{"compound": "gas-phase dissociative electron attachment e⁻ + MoCpMe → MoMe⁻ + Cp", "method": "CCSD(T)//ωB97X-D3(BJ)", "remark": "not checked against measurements; some of this molecule's thresholds have a large triples correction", "thermochemical threshold energy at 0 K [eV]": 2.85}
{"compound": "gas-phase dipolar dissociation e⁻ + Ti(OH) → Ti⁺ + OH⁻ + e⁻", "method": "PBE0-D3(BJ)//ωB97X-D3(BJ)", "remark": "not checked against measurements; a ground state's spin is unsure", "thermochemical threshold energy at 0 K [eV]": 9.54}
{"compound": "reaction AlCl(OH2)(g) + e⁻ → Al(OH2)⁺(g) + Cl⁻(g) + e⁻", "method": "ωB97M-V//ωB97X-D3(BJ)", "remark": "not checked against measurements", "thermochemical threshold energy at 0 K [eV]": 6.54}
{"compound": "gas-phase dissociative ionization e⁻ + InH2(NMe3) → InH(NMe3)⁺ + H + 2 e⁻", "method": "B2GP-PLYP-D3(BJ)//ωB97X-D3(BJ)", "remark": "not checked against measurements", "thermochemical threshold energy at 0 K [eV]": 8.19}